[HSE06] Tl₂Y₂ZrSe₆ [C2/m]: calculated band gap = 1.5 eV
[HSE06] Na₃LiNiSeO₆ [C2]: calculated band gap = 3.5 eV